crystal	space group	method	mean distance between the sulfur site and the 4 closest atoms [angstrom]
ordered Cd0.5Hg0.25Zn0.25S	Pm	r²SCAN	2.503
ordered Mg0.5Cd0.5S	Cm	HSE	2.501